First-principles data

According to r2SCAN, KBa2O6At (R-3) has a CBM effective mass of 0.78 m₀.